DFT results

tantalum trialuminide (space group I4/mmm), D022 structure, in compression along [001], other stresses relaxed by r2SCAN -> interatomic distance of the most elongated Ta-Al neighbor pair at 10% strain in compression 2.779 Å, interatomic distance of the most elongated Ta-Al neighbor pair at 12% strain in compression 2.805 Å, interatomic distance of the most elongated Ta-Al neighbor pair at 14% strain in compression 2.838 Å, interatomic distance of the most elongated Ta-Al neighbor pair at 15% strain in compression 2.857 Å, interatomic distance of the most elongated Ta-Al neighbor pair at 16% strain in compression 2.878 Å